RPBE ΔSCF on r2SCAN+rVV10 geometries gives a surface Ir atom (bonded to H and 9 Ir; 1.2 Å below the adsorbate-free surface's top heavy atom; one of 2 alike) beside intact adsorbed Ta(NMe2)5 on Ir(111)-(2×2)-O (θ = 1/4, fcc sites) (coverage 0.98 per nm²) (remark: its lab check passed, but had no case like this; at best metastable, as a reacted form is lower) an E$_B$(Ir 4f7/2) (E$_F$ = 0, calibrated to one experimental line) of 60.29 eV and a ΔE$_B$(Ir 4f7/2) relative to the substrate line of -0.51 eV.